Compound & Space group & System & Functional & Remark & Result \\
\hline
AgCNO & P2$_1$/m & As atom occupying an O lattice site (AsO), 1 in 8 & r2SCAN+D3(BJ) & - & length of lattice vector a 3.845 Å; b 5.892 Å; lattice constant c 5.729 Å; mean nearest-neighbor distance d$_{NN}$ of the dopant site 1.847 Å; volume change per atom 4.060 % \\
GeRuSc$_2$Si & C2/m & - & DFT-PBEsol & - & bulk modulus B$_0$ 126 GPa \\
ordered Ba$_{0.5}$Sr$_{0.25}$Ca$_{0.25}$S & P2/m & - & r2SCAN+D4 & - & calculated maximum gap around the Fermi energy 2.536 eV; calculated energy of the lowest unoccupied state relative to the highest occupied state 2.536 eV \\
Be$_3$CdS$_7$Zn$_3$ & R3m & neutral antisite Zn on the Be sublattice (ZnBe) (site 1 of 3), 42-atom cell & DFT-HSE06 & - & calculated maximum gap around the Fermi energy 2.997 eV; calculated energy of the lowest unoccupied state relative to the highest occupied state 2.997 eV \\
Ba$_2$CrNbO$_6$ & Fm$\bar{3}$m & - & DFT-PBEsol & not the ground state & bulk modulus B$_0$ 174 GPa \\
ClNiO$_3$Sr$_2$ & P4/nmm & (100)-oriented surface, 5.7 Å film & r2SCAN+rVV10 & - & electronic DOS in a window of about ±0.2 eV centered on the Fermi energy 0.183 states/eV per atom; spin polarization near the Fermi level -5.95 %; maximum local spin moment 1.121 μB \\
CaCoNiSi$_2$ & I$\bar{4}$m2 & - & rMS-RPBEl & doubtful: it includes the strain energy of another functional's geometry & formation energy from the elements -0.52 eV atom⁻¹ \\
Ru4NiSi5 & C2/m & (100) surface, 17.6 Å film & DFT-r2SCAN & - & electronic DOS in a window of about ±0.2 eV centered on the Fermi energy 0.432 states/eV per atom \\
AgAlZr & P6$_3$/mmc & (11$\bar{2}$0)-oriented surface, 6.8 Å film & r2SCAN+rVV10 & doubtful: it includes the strain energy of another functional's geometry & γ$_{surf}$ 1.83 J/m^2 \\
Al$_5$Co$_4$Rh & P4/mmm & (110)-oriented surface, 8.1 Å film & DFT-HSE06 & - & electronic DOS in a window of about ±0.2 eV centered on the Fermi energy 0.248 states/eV per atom \\
AgAsCuO$_4$ & I$\bar{4}$ & - & DFT-PBEsol & - & total magnetic moment per atom 0.13 μB/atom \\
Fe$_3$RuTa$_2$ & P6$_3$/mmc & (10$\bar{1}$0)-oriented surface, 8.2 Å film & MACE-MPA-0 (machine-learned potential) & - & γ$_{surf}$ 2.48 J/m^2 \\